First-principles data

| Formula | Symmetry | Theory | Remark | Result | measured |
|---|---|---|---|---|---|
| InZn2AgPo4 | I-42m | DFT (r2SCAN) | without scattering by electrons | lattice contribution to the thermal conductivity along a at 300 K (Boltzmann transport, r2SCAN functional) 2.06 W/m-K; b-axis κ_l at T = 300 K obtained by solving the BTE with the r²SCAN functional 2.06 W/m-K; phonon thermal conductivity along the c axis at 300 K from r2SCAN Boltzmann transport calculations 1.76 W/m-K; κ_L (avg., isotopically pure, 300 K, r2SCAN-BTE) 1.97 W/m-K; lattice contribution to the thermal conductivity at 300 K, maximized over direction (Boltzmann equation, r2SCAN functional) 2.06 W/m-K | - |
| ZnSrO2 | Pmc21 | G0W0 from r²SCAN (with r²SCAN's spin-orbit coupling added) | - | calculated minimum direct band gap (G0W0+SOC) 3.53 eV; calculated ΔE_g (direct minus fundamental, SOC-corrected G0W0) 0.00 eV | - |
| GaAg2BO4 | Pc | r²SCAN+rVV10 | - | V/N 11.2 A^3/atom | - |
| BeGeN2 | Pna21 | DFT (r2SCAN) | - | density 4.96 g/cm^3; decomposition energy ΔE_d (compound minus competing phases) -161 meV per atom; cohesive energy E_c 5.08 eV per atom | - |
| AlCa3 | Pm-3m | DFT (r2SCAN) | - | density 1.92 g/cm^3; decomposition energy ΔE_d (compound minus competing phases) 120 meV per atom; cohesive energy E_c 2.51 eV per atom; DOS at E_F 0.95 per eV per atom | AlCa3 (amorphous): density = 1.8 g/cm³ |
| GaCu2BSe4 | I-4 | strained cells' stresses (r²SCAN) | - | AMSET input longitudinal modulus 135 GPa | - |
| AlFe3Sc2 | P63/mmc | DFT (r2SCAN) | - | net magnetization 0.00 μ_B/atom | - |
| Y3As2Te | P-3m1 | the Boltzmann equation for a metal (on r²SCAN's electron-phonon coupling, with PBEsol's spin-orbit correction) | - | electron mean free path λ at 300 K (r2SCAN, with any SOC correction) 15.1 nm; phonon-limited electrical resistivity at 300 K (r2SCAN, including any spin-orbit correction) 20.23 uOhm cm; line resistivity at 8 nm linewidth and 300 K (square cross-section, r2SCAN with any spin-orbit coupling correction) 42.2 uOhm cm; electron transport relaxation time τ_tr at 300 K (Drude model, r2SCAN, incl. any SOC correction) 20.8 fs; resistivity along the most resistive direction divided by that along the least resistive (r²SCAN, any spin-orbit correction included) 2.98; electrical resistivity due to phonon scattering at 300 K in the direction of highest conductivity (r²SCAN plus any spin-orbit coupling correction) 15.75 uOhm cm | - |
| GaTa4Si | P4/mcc | DFT (r2SCAN) | - | density 13.88 g/cm^3; decomposition energy ΔE_d (compound minus competing phases) 10 meV per atom; cohesive energy E_c 7.02 eV per atom; DOS at E_F 0.54 per eV per atom | - |
| ilmenite-type ZnGeO3 | R-3 | DFT (PBEsol) | - | V/N 9.9 A^3/atom | - |
| NbMgSc | P4/nmm | DFT (r2SCAN) | - | ΔE_f 0.00 eV per atom | - |
| YGd3O6 | R-3 | DFT (r2SCAN) | - | phonon MFP at 50% of cumulative κ_L at 300 K from the Boltzmann transport equation with r2SCAN 111.3 nm; four-phonon contribution to the total scattering rate of heat-carrying phonons at 300 K (BTE, r2SCAN) 2.6 % | - |
| ScIn3S6 | I41/amd | hybrid DFT (HSE06) | - | calculated lowest direct bandgap 1.86 eV | - |
| Sc3As2S | P-3m1 | DFT (r2SCAN) | - | net magnetization 0.00 μ_B/atom | - |
| NaZn3V4O12 | R-3 | r²SCAN+U | - | ΔE_f -2.15 eV per atom | - |
| Ni3C | R-3c | DFT (r2SCAN) | - | width of the photon-energy interval showing hyperbolic behaviour 0.00 eV; C* 6; lightness in CIE L*a*b* colour space 75; a* 3; CIE b* 6; smallest eigenvalue of the plasma frequency tensor 3.43 eV | - |